Computed values

cluster of 5 Pd atoms on graphene, lowest-lying isomer found, unreacted with the support
functional: rev-vdW-DF2
remark: the same calculation in r2SCAN+rVV10 missed its lab check
binding energy per atom relative to isolated adatoms (positive = bound): 0.86 eV
energy required to detach a single atom from the cluster onto the bare surface as an isolated adatom: 1.35 eV
energy per atom relative to the bulk metal: 1.85 eV
average binding energy per atom of the supported cluster, free-atom reference (positive = bound): 2.18 eV
reaction energy for dissociation into adsorbed fragments of 3 and 2 atoms: 2.38 eV

free-standing HfO2 slab (parent phase: monoclinic P21/c, orientation: (111), cation layers: 5), each face with 2 O exchanged for NH per 49 Å²
functional: one-shot HSE06 on r²SCAN+rVV10 orbitals and geometries
remark: not checked against measurements
E_surf (mean of both faces, relative to the crystal and free NH3 and H2O at 0 K): 1.94 J m⁻²
relative energy (references: monoclinic P21/c bulk, free NH3 and free H2O, 0 K): 588.6 meV per cation
E(products) − E(reactants) per O replaced by NH when the bare slab reacts with NH3 and liberates H2O: 0.895 eV

the aqueous cleavage of the Si-N bond of SiH2(NH2)-NHSiH3 (a cluster model of hydrogen-rich nitride or polysilazane) by water, 3 further explicit waters, in pure water, associative path
functional: DLPNO-CCSD(T)/CBS//B3LYP-D4 plus ωB97M-V/SMD solvation
remark: this method missed its lab check; the change with temperature is unreliable; ωB97M-V's Si-N barriers are far below those from measured etch rates
log10 of the reaction rate per bond in 1/s from the Eyring equation for pure water at 80 °C: -1.8
log10 of the reaction rate per bond in 1/s from the Eyring equation for pure water at 160 °C: -0.7

Si(111), with one H on each top Si atom, etch step (*Si)3SiF + HF(g) + HF(g) → (*Si)2SiF2 + *SiH + HF(g) (HF breaking the Si-Si back bond, with a second HF as the proton's relay), 1.15 nm² cell
functional: ωB97M-V//r²SCAN+rVV10 with a CCSD(T) cluster correction
remark: r2SCAN+rVV10 missed its lab check on barriers
activation energy from the adsorbed state: 2.26 eV
transition state energy with respect to the separated reactants: 1.64 eV
reverse barrier from the adsorbed products: 2.40 eV

clean tungsten (110) surface, Mo(CO)6 adsorbed on a full inhibitor layer of bis(dimethylamino)dimethylsilane (bound by SiMe2(NMe2)2 → SiC4H12N* + C2H6N*; 1.3 per nm²), 1.48 nm² supercell, gas pressure 10 Pa
functional: transition-state theory on r²SCAN+rVV10
remark: not checked against measurements; it binds more strongly between the inhibitors; with estimated vibrations
lg θeq for molecular adsorption at 250 °C, with no reactions considered: -9.0

bare Ru(0001), Cl atom (bonded to Si, and to Ru of the surface; one of 2 alike) of intact adsorbed Si(nPr)Cl3, coverage 0.99 per nm²
functional: r²SCAN+rVV10
remark: at best metastable, as a reacted form is lower
d_Cl-Si: 2.07 Å
r(Cl_ads–Ru_surf): 2.64 Å
vertical distance above the highest heavy atom of the adsorbate-free surface: 2.7 Å

perovskite BaTiO3 with 3 Ti replaced by Hf in a supercell of 8 formula units, one quasi-random cell, stress-free, space group Cm, pseudocubic axes a ≤ b ≤ c, single domain at 0 K and fixed strain
functional: r²SCAN+rVV10 with PBEsol's Born charges and ε∞
remark: this method missed its lab check; the cell is polar, so this may be a frozen ferroelectric's response
smallest eigenvalue of the static dielectric tensor: 35.2
intermediate principal value of the static permittivity tensor: 43.3
static dielectric constant κ along the highest-permittivity principal axis: 44.3

isolated neutral Ti–Nb diatomic system, lowest state identified, spin-unrestricted SCF
functional: scalar-relativistic CCSD(T)
remark: unlike r2SCAN's
number of excess majority-spin electrons at a distance of 1.6 Å: 3

RuH(PF3)3 adsorbed on Ru/Si-terminated CsCl-type RuSi(110)
functional: rev-vdW-DF2
net QTAIM charge on the adsorbate: -0.41 e
change in work function due to adsorption of one adsorbate per 1.7 nm²: 0.16 eV
largest harmonic frequency of the adsorbed species: 1310 cm⁻¹

a-In-Zn-O (In:Zn = 1:5) containing an O_i defect
functional: HSE06 (relaxed in HSE06)
remark: a learned potential made the glass; not checked against measurements, and a related check on crystals missed
standard deviation among sites of the thermodynamic charge transition level (0/-2): 0.23 eV
standard deviation among sites of the thermodynamic charge transition level (0/-1): 0.30 eV
standard deviation among sites of the thermodynamic charge transition level (-1/-2): 0.20 eV
standard deviation across defect sites of the 0/-2 thermodynamic transition level measured from the valence band edge: 0.18 eV
standard deviation across defect sites of the 0/-1 thermodynamic transition level measured from the valence band edge: 0.27 eV
standard deviation across defect sites of the -1/-2 thermodynamic transition level measured from the valence band edge: 0.16 eV

beta-Ga2O3 (C2/m), Tc on Ga's site, on the Ga site with 4 O neighbours at a mean 1.84 Å, net spin 1 μB at charge +3 and 2 μB at charge +2, in a metastable form at charge +2
functional: DFT-HSE06
remark: such energies were too low in their lab check
vertical PL energy, conduction band electron captured by the defect at q = +3: 2.04 eV

Ni2Si (dinickel silicide) (Pnma), one C atom captured by the Ni monovacancy, most stable of the nonequivalent Ni vacancy sites, C with 3 Ni and 3 Si neighbors, including vacancy formation, C uptake from CH4 with H2 evolution, Ni chemical potential set by pure Ni
functional: DFT-r2SCAN
remark: not checked against measurements
solution energy without ZPE correction: 4.97 eV
solution energy E_sol including zero-point energy: 4.40 eV

a-SiO2 with OH coverage of 4.1 nm⁻², C atom (in C8H18MoN2; bonded to N and 3 C; C-N 1.44 Å, C-C 1.53 Å) of the adsorbed product of the step O-H* + O-Mo(NtBu)2(NMe2)* → (O)2Mo(NtBu)2* + HNMe2 (earlier: Mo(NtBu)2(NMe2)2 binds at O-H and loses NMe2 as HNMe2), θ = 0.69 nm⁻²
functional: r²SCAN ΔSCF on r²SCAN+rVV10 geometries
remark: its lab check passed, but had no case like this; one small patch, and a learned potential made the glass; the surface is metastable, as it has a lower form; the product may have lower forms
C 1s core-level binding energy (CLBE, from the surface's pre-adsorption vacuum level, aligned to one measured peak): 291.72 eV

MoCl5 precursor or reactant on an unpassivated β-Mo2N(001) surface, associative (non-dissociative) adsorption at 0.69 nm⁻²
functional: vdW-DF2
remark: the same calculation in r2SCAN+rVV10 missed its lab check; the surface is metastable, as it has a lower form
adsorbate binding energy Eb (more negative = stronger binding): -5.39 eV

4H-carborundum (P63mc), interstitial H atom, 4H structure, net charge +1
functional: DFT-HSE06
d(H–C) to the closest C atom: 1.12 Å
d(H–Si) to the closest Si atom: 1.77 Å
H–C distance to the 2nd nearest C atom: 2.05 Å
H–Si distance (2nd to 3rd nearest Si atoms): 2.07 Å
interatomic distance r(H–C) to the 3rd through 4th closest C atoms: 2.36 Å

pristine bixbyite In2O3(111) surface, ligand transfer O* + NbF5 → O-NbF4* + F*, which hands F to a top In atom (originally bonded to 5 O), cell area 1.78 nm²
functional: r²SCAN+rVV10
remark: not checked against measurements; a higher saddle may lie on the way
activation energy from the adsorbed state: 1.05 eV
transition state energy with respect to the separated reactants: -1.51 eV
backward reaction barrier: 0.59 eV

neutral loss of NH2 on electron ionization of gaseous Al(NH2)3 (products: Al(NH2)2⁺ + NH2 + 2 e⁻)
functional: PBE0-D3(BJ)//ωB97X-D3(BJ)
remark: not checked against measurements
thermochemical threshold at 0 K: 11.09 eV

NiSi (nickel monosilicide) (Pnma), interstitial F atom
functional: RPBE
remark: not checked against measurements; a host atom left its site as it relaxed
formation energy relative to the most stable F site in the extreme Ni-rich limit, where a native defect has zero formation energy: 1.61 eV
formation energy relative to the most stable F site in the extreme Si-rich limit, where a native defect has zero formation energy: 1.60 eV
formation energy relative to the most stable F site, at the midpoint of the chemical potential range: 0.67 eV

the gas-phase dissociation CF3SO3H⁺ → CF2SO2OH + F⁺, parent molecule: trifluoromethanesulfonic acid
functional: ωB97M-V//ωB97X-D3(BJ)
remark: not checked against measurements
energy change on dissociation at 0 K: 11.23 eV

thermally activated ALD of Ir on the (111) face of iridium by dosing bis(ethene)(cyclopentadienyl)iridium, then O3 and finally H2 in each cycle, doses: 10 Pa for 2 s then 100 Pa for 10 s then 100 Pa for 10 s, with 5 s purges
functional: a mean-field microkinetic model on rev-vdW-DF2 (worse than guessing on published processes)
remark: this model missed its lab check; the model has no sink for the precursor's carbon, so any that stays limits growth; no growth of Ir; that may be false, as this functional puts deposition too far uphill
net Ir GPC at 400 °C: 0.086 atoms/nm²

GeAsSe (Pnna), interstitial C
functional: r²SCAN+rVV10 with HSE06 band edges
remark: a lower state may be missing; a charge may not be stable
(0/-) charge transition level above the VBM: 1.65 eV
(0/-) charge transition level below the CBM: 0.62 eV
(-/2-) charge transition level above the VBM: 1.73 eV
(-/2-) charge transition level below the CBM: 0.54 eV

A15 GaNb3, relaxed using the r2SCAN functional
functional: r²SCAN + Boltzmann transport with a constant mean free path
remark: this method missed its lab check; the lattice has imaginary phonons at 295 K in one or more functionals; the mean Hall coefficient's sign depends on the scattering that is assumed; the bands' parts of the mean Hall coefficient nearly cancel, so unequal scattering could change even its sign
normal Hall coefficient at 295 K (low field, negative for n-type conduction): -0.894 ×10⁻¹⁰ m³/C

clean molybdenum (110) surface, inhibitor layer of CF3COOH (bound by CF3COOH → C2OF3* + O* + ½ H2), supercell area of 1.54 nm²
functional: rev-vdW-DF2//r²SCAN+rVV10
remark: r2SCAN+rVV10 missed its lab check on layers' densities and losses; the first product reacted further
full-layer coverage, until sites run out or further molecules gain over 2.0 eV less than the first: 3.9 molecules per nm²

HCHO on Si-terminated C54-TiSi2(111)
functional: rev-vdW-DF2
ΔE_ZPE upon adsorption: 0.09 eV
net QTAIM charge on the adsorbate: -1.32 e
change in work function due to adsorption of one adsorbate per 1.36 nm²: -0.21 eV
largest harmonic frequency of the adsorbed species: 3028 cm⁻¹